{"formula": "molybdenum", "sg": "Im-3m, no. 229", "case": "cleavage fracture on a (100) plane decorated with Ru_Mo substitutional defects, Ru areal density 2.52 nm⁻², i.e. 1 per 4 in-plane primitive cells, uncharged cell, interlayer spacing 1.58 Å at the cut", "xc": "r2SCAN+rVV10 on r2SCAN geometries", "remark": "not checked against measurements; r2SCAN probably overstates the clean faces' magnetism", "change in the rigid work of separation per Ru atom (from the pure crystal's) [eV]": -1.16, "peak traction (in rigid separation, estimated at r2SCAN's peak opening) [GPa]": 42.1, "relative change in the peak traction (from the pure crystal's, estimated at r2SCAN's peak opening) [%]": -5.6}